Simulation summary

At the PBE level, Nb2Co3Si (P63/mmc) shows a largest local spin magnetic moment μ_spin of 0.000 μB.